Simulation summary

Crystal & Space group & Theory & Result \\
\hline
TiRuAs & Ima2 & r2SCAN & nearest neighbours (Ru–As) 2.48 Å; nearest neighbours (Ti–As) 2.52 Å \\
PbSbSe2F & P4/nmm & r2SCAN+rVV10 & nearest neighbours (Sb–Se) 2.53 Å; nearest neighbours (Pb–F) 2.54 Å \\